When a neutral S interstitial in MgScS2 [R-3m] (28-atom cell, from the pure elements) is calculated with HSE (remark: doubtful: it includes the strain energy of another functional's geometry), the formation energy is 1.34 eV.